Calculated properties

r²SCAN with half a core hole run on amorphous In-Ga-Zn-O (In:Ga:Zn = 2:1:2), O atom (neighbours Zn at 1.88 Å (which has 3 O), Zn at 1.94 Å (4 O), In at 2.03 Å (6 O); 3.02 Å from the defect) at an O vacancy (charge 0; the missing O was bonded to 1 In and 3 Zn; nearest metals Zn at 1.5 Å, Zn at 1.6 Å, In at 2.0 Å, Zn at 3.1 Å and Ga at 3.6 Å), spectrum broadened by 1 eV, photon energies calibrated using the experimental ZnO peak (remark: such values missed their lab check; a learned potential made the glass) finished: photon energy of the 5th of 5 absorption maxima at the oxygen K edge = 545.9 eV
r²SCAN with a full core hole run on amorphous InGaZnO4, O atom (neighbours Zn at 2.02 Å (which has 4 O), In at 2.13 Å (5 O), In at 2.14 Å (6 O), In at 2.27 Å (6 O)), defect-free, quenched sample 2, 1 eV broadening, energy scale calibrated to ZnO's measured peak (remark: such values missed their lab check; a learned potential made the glass) finished: photon energy of the 5th of 5 absorption maxima at the oxygen K edge = 546.0 eV
r²SCAN with half a core hole run on amorphous oxide of In and Ga in the atomic ratio 3:1, O atom (neighbours Ga at 1.94 Å (which has 6 O), In at 2.06 Å (6 O), In at 2.12 Å (6 O)), defect-free, melt-quenched sample 4, broadened by 1 eV, energy scale aligned to the experimental peak of ZnO (remark: such values missed their lab check; a learned potential made the glass) finished: photon energy of the 5th of 5 absorption maxima at the oxygen K edge = 543.3 eV
r²SCAN with half a core hole run on amorphous In-Ga-Zn-O (In:Ga:Zn = 5:1:6), O atom (neighbours Zn at 1.91 Å (which has 4 O), Zn at 1.98 Å (4 O), In at 2.10 Å (4 O); 1.74 Å from the defect) at an O vacancy (charge +2; the missing O was bonded to 2 In and 2 Zn; nearest metals In at 2.2 Å, Zn at 2.2 Å, Zn at 2.2 Å, In at 2.3 Å and Zn at 3.6 Å), spectrum broadened by 1 eV, photon energies calibrated using the experimental ZnO peak (remark: such values missed their lab check; a learned potential made the glass; includes a lasting rearrangement of the glass) finished: photon energy of the 5th of 5 absorption maxima at the oxygen K edge = 544.3 eV
LAK with a full core hole on r²SCAN geometries run on amorphous oxide of In and Ga in the atomic ratio 1:1, O atom (neighbours Ga at 1.85 Å (which has 5 O), In at 2.02 Å (6 O), In at 2.22 Å (6 O)), defect-free, melt-quenched sample 2, broadened by 1 eV, energy scale aligned to the experimental peak of ZnO (remark: such values missed their lab check; a learned potential made the glass) finished: photon energy of the 5th of 5 absorption maxima at the oxygen K edge = 546.3 eV
r²SCAN with half a core hole run on non-crystalline In2O3, O atom (neighbours In at 2.13 Å (which has 5 O), In at 2.24 Å (5 O), In at 2.29 Å (5 O), In at 2.52 Å (6 O); 2.71 Å from the defect) at an O vacancy (charge +2; the missing O was bonded to 3 In; nearest metals In at 2.2 Å, In at 2.4 Å, In at 2.6 Å, In at 3.2 Å and In at 3.6 Å), spectrum broadened by 1 eV, photon energies calibrated using the experimental ZnO peak (remark: such values missed their lab check; a learned potential made the glass) finished: photon energy of the 5th of 5 absorption maxima at the oxygen K edge = 547.2 eV